* hydroxylated α-cristobalite SiO₂(101) (single silanols, 4.9 OH/nm²), C atom (in C10H23MoN3; bonded to N and 3 C; one of 2 alike) of the adsorbed product of the step O-Mo(NtBu)2(NMe2)* + O → O-Mo(NtBu)2(NMeCH2)* + OH (earlier: Mo(NtBu)2(NMe2)2 binds at O-H and loses NMe2 as HNMe2), surface coverage 0.61 nm⁻²: PBEsol ΔSCF on r2SCAN+rVV10 geometries (remark: not checked against measurements; the product may have lower forms) core-level C 1s binding-energy shift (relative to C bonded to N and 3 C in gaseous Mo(NtBu)2(NMe2)2) 0.17 eV
* Ru(0001)-p(2×2)-O (θ = 1/4, hcp sites), C atom (bonded to 2 H, N and C) of intact adsorbed BuNH2, surface coverage 0.99 nm⁻²: PBEsol ΔSCF on r2SCAN+rVV10 geometries (remark: not checked against measurements) core-level C 1s binding-energy shift (relative to C bonded to 2 H, N and C in gaseous BuNH2, after adding the adsorbate-free surface's work function) -0.44 eV